[r²SCAN on r²SCAN+rVV10 geometries] bare Ge(100), with buckled dimers (p(2×2)), surface Ge atom (bonded to 2 Ge, and to O of the adsorbate; 0.8 Å below the adsorbate-free surface's top heavy atom) beside adsorbed atomic O, coverage 0.78 per nm² (remark: a bond of the surface opens; less sure, as electrons probably drifted into a level that the hole pulls down): Bader charge on core-ionised Ge, counting the hole's positive charge = 0.56 e